DFT results

## TlInZrCl6 [P-31c]
r2SCAN+rVV10 results
nearest neighbours (Zr–Cl): 2.48 Å
nearest neighbours (In–Cl): 3.12 Å
nearest neighbours (Tl–Cl): 3.16 Å

## Cs3Tl2Te4 [C2/c]
r2SCAN+rVV10 results
nearest neighbours (Tl–Te): 2.91 Å
nearest neighbours (Cs–Te): 3.80 Å

## Ba2BiS3 [Immm]
r2SCAN+rVV10 results
nearest neighbours (Bi–S): 2.65 Å
nearest neighbours (Ba–S): 3.09 Å

## V2CrPtN [P4/mmm]
r²SCAN results
nearest neighbours (V–N): 1.96 Å
nearest neighbours (Cr–N): 1.98 Å
nearest neighbours (Cr–Pt): 2.78 Å

## LaPd4B [P6/mmm]
r²SCAN results
nearest neighbours (Pd–B): 2.18 Å
nearest neighbours (Pd–Pd): 2.74 Å
nearest neighbours (La–Pd): 3.12 Å

## Ca2Ni3SnGe [Pmma]
r²SCAN results
nearest neighbours (Ni–Ge): 2.30 Å
nearest neighbours (Ni–Sn): 2.50 Å
nearest neighbours (Ca–Ni): 2.79 Å

## ScRuGa2 [Fm-3m]
r²SCAN results
nearest neighbours (Ru–Ga): 2.71 Å
nearest neighbours (Sc–Ga): 2.71 Å

## SrZnSb [C2/m]
r2SCAN+rVV10 results
nearest neighbours (Zn–Zn): 2.56 Å
nearest neighbours (Zn–Sb): 2.78 Å
nearest neighbours (Sr–Sb): 3.23 Å

## C20H14F4I2N4O2 [P-1]
r2SCAN+rVV10 results
nearest neighbours (C–I): 2.10 Å

## Y5RuRh4 [P4/mmm]
r²SCAN results
nearest neighbours (Y–Rh): 2.93 Å
nearest neighbours (Y–Ru): 2.93 Å

## Zn2Ta2O7 [C2/c]
r²SCAN results
nearest neighbours (Ta–O): 1.81 Å
nearest neighbours (Zn–O): 1.91 Å

## Ca2YAu3 [Cmmm]
r²SCAN results
nearest neighbours (Y–Au): 3.01 Å
nearest neighbours (Ca–Au): 3.11 Å

## CuMg2GaS4 [I-42m]
r²SCAN results
nearest neighbours (Ga–S): 2.30 Å
nearest neighbours (Cu–S): 2.34 Å
nearest neighbours (Mg–S): 2.43 Å

## CrFe2SnC [C2/m]
r²SCAN results
nearest neighbours (Fe–C): 1.97 Å
nearest neighbours (Cr–C): 2.05 Å
nearest neighbours (Cr–Sn): 2.72 Å

## TaV2Sn [Ama2]
r²SCAN results
nearest neighbours (V–V): 2.53 Å
nearest neighbours (Ta–V): 2.54 Å
nearest neighbours (V–Sn): 2.81 Å

## Hf2Ir2BiSb [Pm]
r²SCAN results
nearest neighbours (Hf–Ir): 2.68 Å
nearest neighbours (Ir–Sb): 2.69 Å
nearest neighbours (Ir–Bi): 2.77 Å